Q: What does DFT-r2SCAN give for a dilute Sr solute in Y5Ru2 (space group C2/c) (remark: it replaces Y)?
A: The heat of solution at saturation is 0.76 eV and the change of volume is 6.7 Å³ per solute atom.

Task: estimate the DFT-r2SCAN result for a dilute P solute in Nb3Si2 (space group P4/mbm) (remark: it replaces Si).
Answer: heat of solution at saturation 0.68 eV and change of volume -1.7 Å³ per solute atom

Task: estimate the DFT-r2SCAN result for a dilute Mn solute in SmRhSn (space group P-62m) (remark: it replaces Sn; 4f moments left out).
Answer: heat of solution at saturation 0.20 eV, change of volume -3.3 Å³ per solute atom and solute moment 4.1 μB

Task: estimate the DFT-r2SCAN result for an isolated S solute atom in rock salt ErP (remark: it replaces P).
Answer: heat of solution at saturation -0.23 eV and change of volume -2.9 Å³ per solute atom

Task: estimate the DFT-r2SCAN result for an isolated Al solute atom in WMo (space group Fd-3m) (remark: it replaces W).
Answer: heat of solution at saturation 0.74 eV, change of volume -1.6 Å³ per solute atom and strongest binding with a neighbouring vacancy 0.21 eV

Q: What does DFT-r2SCAN give for a dilute V solute in lautite (CuAsS) (space group Pnma) (remark: it replaces Cu)?
A: The heat of solution at saturation is 3.05 eV, the change of volume is 6.2 Å³ per solute atom and the solute moment is 2.1 μB.

Q: What does DFT-r2SCAN give for an isolated Sn solute atom in L21 Co2FeAl (remark: it replaces Al)?
A: The heat of solution at saturation is 0.38 eV and the change of volume is 7.9 Å³ per solute atom.

Task: estimate the DFT-r2SCAN result for an isolated Cu solute atom in MoRu3 (space group P-6m2) (remark: it replaces Mo).
Answer: heat of solution at saturation 0.01 eV and change of volume -3.6 Å³ per solute atom